DFT results

Formula & Functional & K_0 [GPa] \\
\hline
hexahydroborite (Ca[B(OH)4]2·2H2O) & r2SCAN+rVV10 & 39 \\
NiAs-type AuSn & r²SCAN & 86 \\